Simulation summary

Within r²SCAN, of the electrons alone, at long wavelengths, CsNi2Se3 (R-3m, No. 166) is found to have a Δn of 1.808 and an index of refraction (n) of 3.540.